Computed values

orthorhombic Ti6TaNbSi8 in Cmmm by revTPSS (remark: doubtful: it includes the strain energy of another functional's geometry) -> mixing enthalpy with respect to Pmmm Ti3TaSi4 and Pmmm Ti3NbSi4 0.024 meV atom⁻¹